Calculated properties

Calculations on Ga2SbBi (#122) with HSE06 yield a formation energy of -0.14 eV per atom.

With PET-MAD-S 1.6 (machine-learned potential), we obtain for HgGa4Bi4Se (R3m) a formation energy of -0.10 eV per atom.

Calculations on Pt3Cu5 (#166) with optB88-vdW yield a formation energy of -0.13 eV per atom.

With LDA, we obtain for Na4Se3S (#156) a formation energy of -0.84 eV per atom.

Calculations on La2YScO6 (#1) with LDA (remark: doubtful: it includes the strain energy of another functional's geometry) yield a formation energy of -3.80 eV per atom.

Calculations on Co2Ni2Ga3Hg (#69) with r2SCAN+rVV10 (remark: doubtful: it includes the strain energy of another functional's geometry) yield a formation energy of -0.06 eV per atom.

With MS-PBEl, we obtain for Zr2PtAu (#123) (remark: doubtful: it relaxed to a cell whose proportions differ from the given one's by over 8%) a formation energy of -0.78 eV per atom.

Calculations on PtZn2Ga (P63/mmc) with BLYP yield a formation energy of -0.38 eV per atom.

With PBEsol, we obtain for VW2MoSi8 (Pmmm) a formation energy of -0.51 eV per atom.

Calculations on ScRuCoP2 (I-4m2) with AM05 (remark: doubtful: it includes the strain energy of another functional's geometry) yield a formation energy of -1.02 eV per atom.

Calculations on LiMg3Sc4Pt4 (#2) with r²SCAN yield a formation energy of -0.94 eV per atom.

With AM05, we obtain for Mn2InGe (#123) (remark: doubtful: it includes the strain energy of another functional's geometry) a formation energy of 0.15 eV per atom.

With PET-MAD-S 1.6 (machine-learned potential), we obtain for SrTlGaP2 (#12) a formation energy of -0.66 eV per atom.

Calculations on PtCu2Al2 (#156) with r²SCAN yield a formation energy of -0.49 eV per atom.

With PBEsol, we obtain for Sc4Al3Ga (#8) a formation energy of -0.46 eV per atom.

With LDA, we obtain for Cs2K2OCl2 (#139) (remark: doubtful: it includes the strain energy of another functional's geometry) a formation energy of -1.76 eV per atom.

With HSE06, we obtain for Ga2AlP2N (#44) (remark: doubtful: it includes the strain energy of another functional's geometry) a formation energy of -0.56 eV per atom.

With PBEsol, we obtain for AuCdCuZn (#216) a formation energy of -0.08 eV per atom.

Calculations on Sn3Si11 (#119) with PET-OMat-S (machine-learned potential) yield a formation energy of 0.11 eV per atom.

Calculations on In2Al2GaP4As (#44) with r²SCAN yield a formation energy of -0.53 eV per atom.

Calculations on Mg3Rh2Au (#65) with OFR2 (remark: doubtful: it includes the strain energy of another functional's geometry) yield a formation energy of -0.51 eV per atom.

Calculations on Mn3Co (#221) with r2SCAN+rVV10 (remark: doubtful) yield a formation energy of 0.42 eV per atom.

Calculations on MoTeS4 (#10) with HSE06 (remark: doubtful: it includes the strain energy of another functional's geometry) yield a formation energy of -0.23 eV per atom.

Calculations on HfSi5Mo2Ru4 (#139) with PBEsol yield a formation energy of -0.56 eV per atom.

With AM05, we obtain for Ba3ZnCdSb4 (Cm) a formation energy of -0.79 eV per atom.

With MS0, we obtain for InGaY4As6 (#8) (remark: doubtful: it includes the strain energy of another functional's geometry) a formation energy of -0.90 eV per atom.

Calculations on ScGaN2 (#160) with PET-OMat-S (machine-learned potential) yield a formation energy of -1.04 eV per atom.

With LDA, we obtain for BaFeRhP2 (#119) a formation energy of -1.02 eV per atom.

With optB86b-vdW, we obtain for HfRh2Zn (#47) a formation energy of -0.80 eV per atom.

With r2SCAN+D3(BJ)-ATM+SOC, we obtain for Al7P4Sb3 (#160) (remark: doubtful: it includes the strain energy of another functional's geometry) a formation energy of -0.43 eV per atom.

With PET-MAD-S 1.6 (machine-learned potential), we obtain for LaSF (#166) a formation energy of -3.39 eV per atom.

With r²SCAN, we obtain for Ag3SeF2 (Immm) a formation energy of -0.85 eV per atom.